Computed values

Formula; System; Method; Remark; Result
amorphous In-Ga-Zn oxide (In:Ga:Zn = 1:4:1); "Ga atom (neighbours O at 1.85, 1.88 and 1.90 Å; H at 2.07 Å; nearest metal Ga at 2.92 Å; 1.83 Å from the defect) with the most spin in its sphere at an O vacancy holding one H (charge 0; as H on metal; the missing O was bonded to 2 Ga and 1 Zn; nearest metals Ga at 1.8 Å, Ga at 1.9 Å, Zn at 2.1 Å, Zn at 3.5 Å and In at 3.7 Å)"; HSE06 on r2SCAN geometries; "a learned potential made the glass; it may ionize in a larger cell; this form is never the stable one in HSE06"; "net s spin on the atom (in its PAW sphere) 0.145 electrons; net p spin on the atom (in its PAW sphere) 0.104 electrons; net d spin on the atom (in its PAW sphere) 0.005 electrons"
AlH2(CH2CHCH2) adsorbed on the Al-terminated NiAl(100) surface; -; r2SCAN+rVV10//rev-vdW-DF2; "the same calculation in rev-vdW-DF2 missed its lab check on binding energies; some starts fell apart, so it may be short-lived"; "harmonic free energy of adsorption at 10 Pa (200 °C) -2.14 eV; harmonic free energy of adsorption at 10 Pa (300 °C) -1.84 eV; harmonic free energy of adsorption at 10 Pa (400 °C) -1.54 eV"